Computed values

formula, space group, functional, result
Al2Ti6C, Fm-3m, LDA, density of states within about 0.2 eV of the Fermi level 1.550 states/eV per atom; largest spin moment on one atom 0.000 μB; spin polarisation near the Fermi level -17.04 %
Mg4TeSe3, P-43m, GLLB-SC, electron effective mass 0.27 electron masses